Calculated properties

Task: estimate the optB88-vdW result for orthorhombic Ti$_3$Ta$_3$Si$_4$ (space group #38).
Answer: density of states within about 0.2 eV of the Fermi level 0.349 states/eV per atom

Q: What does HSE06 give for K2Au (space group P6/mmm)?
A: The calculated band gap is 0.00 eV.

Q: What does r²SCAN give for W2GaC (space group P63/mmc)?
A: The formation energy is 0.09 eV/atom.

Q: What does PET-OMat-S (machine-learned potential) give for orthorhombic PdCu$_2$Si (space group #38)?
A: The lowest optical phonon at the zone centre (negative if imaginary) is 81.87 cm⁻¹.

Q: What does HSE06 give for rhombohedral Ga$_3$AsTe$_3$ (space group #160) (external pressure of 1.5 GPa)?
A: The calculated band gap is 0.00 eV.

Q: What does HSE06 give for monoclinic CdAl$_4$As$_2$P$_2$S (space group #6) ((001) biaxial strain, ε$_∥$ = +1.5%, ε$_⊥$ = 0)?
A: The calculated smallest direct gap is 2.397 eV, the energy relative to the unstrained cell is 5.540 meV/atom and the mean in-plane stress, positive in tension is 2.680 GPa.

Q: What does GAM give for K5PdAgO2 (space group P4/mmm) (-1% uniaxial strain along [001])?
A: The volume is 31.0 Å³/atom.

Q: What does MACE-MPA-0 (machine-learned potential) give for a 2D slab of zinc bromide?
A: The mean in-plane Young's modulus of the sheet is 17.80 N/m.

Task: estimate the r²SCAN+rVV10 result for trigonal HfSn$_2$WSe$_8$ (space group #156).
Answer: formation energy -0.63 eV/atom

Q: What does PBEsol give for VPt (space group P4/mmm)?
A: The density of states within about 0.2 eV of the Fermi level is 0.669 states/eV per atom, the mean Fermi velocity is 4.729 10⁵ m/s, the shear modulus (Hill average) is 156.6 GPa, the Young's modulus (Hill average) is 393.7 GPa, the elastic constant C11 is 580.4 GPa and the elastic constant C12 is 74.56 GPa.

Task: estimate the PBEsol result for monoclinic AuGaOS (space group #14).
Answer: mean electron effective mass 0.65 m_e

Q: What does LDA give for tetragonal FePt$_2$Cd (space group #123)?
A: The orbital moment of the most magnetic element is 0.090 μB.